Simulation summary

RPBE//r²SCAN+rVV10 predicts that the reaction Hf* + 4 Cl* + 3 HI(g) → Hf vacancy + HfClI3(g) + 3 HCl(g) at a top Hf atom (originally bonded to 4 O and 3 Cl) on chlorinated monoclinic HfO2(-111), with 9.2 Cl per nm² (1.31 nm² cell) (remark: r2SCAN+rVV10 missed its lab check on which materials etch; includes the strain of a crowded layer; may include a rearrangement of the surface) has an overall reaction energy per atom removed of -2.00 eV.

ωB97M-V/SMD//B3LYP-D4 with 12 explicit outer waters predicts that the [Au(C2O4)(H2O)]⁻ anion in water (linear, singlet, ligand bound by 1 carboxyl O; ligand, in any protonation state: oxalate) has a total intrinsic atomic orbital charge on the outer waters of -0.10 e.